Q: What does PET-OMat-S (machine-learned potential) give for a W dopant on a Ti site (WTi) in TiCrCo<sub>4</sub> [F-43m, no. 216] (1 out of 4)?
A: The ΔE<sub>sub</sub> is 1.01 eV.

Q: What does DFT (PBEsol) give for a Co dopant on a Fe site (CoFe) in FePtNi<sub>6</sub> [Fm-3m, no. 225] (1 out of 4)?
A: The ΔE<sub>sub</sub> is 0.40 eV.